1. Ba2ScCl7 (space group P21/c): r2SCAN+rVV10 shifted to the HSE06 gap n(589 nm) at 36° from the a axis 1.81, refractive index (589 nm, 42° from c) 1.83, refractive index n_b at 589 nm 1.83